Simulation summary

MnKFrF<sub>5</sub> (space group Pmmm, #47), +5.4% [001]/[100] shear strain by GGA-PBEsol (remark: doubtful) -> electron band mass 8.61 m_0
Sn<sub>2</sub>In<sub>7</sub> (space group P-31m, #162) by GGA-PBEsol -> density of states within about 0.2 eV of the Fermi energy 0.553 states/eV per atom